| Compound | Symmetry | System | Functional | Remark | Result |
|---|---|---|---|---|---|
| Sc4RhNi2Zn | R-3m | Ag substituting for Rh, 1 in 4 | DFT (r2SCAN) | - | electronic DOS in a window of about ±0.4 eV centered on the Fermi energy 0.642 states/eV per atom |
| TaIr₅Al₄ | P4/mmm | neutral antisite Ta on the Al sublattice (site 1 of 2), simulation box of 40 atoms | DFT (r2SCAN) | - | electronic DOS in a window of about ±0.4 eV centered on the Fermi energy 0.218 states/eV per atom |
| Mn₂Rh₃Sb | P3̄m1 | - | rMS-RPBEl | - | electronic DOS in a window of about ±0.4 eV centered on the Fermi energy 0.418 states/eV per atom; spin polarization P close to the Fermi level 17.83 %; maximum spin magnetic moment on a single atom 3.933 μB |
| Pt₃In₂ | P6₃/mmc | - | MS1 | doubtful | electronic DOS in a window of about ±0.4 eV centered on the Fermi energy 0.220 states/eV per atom |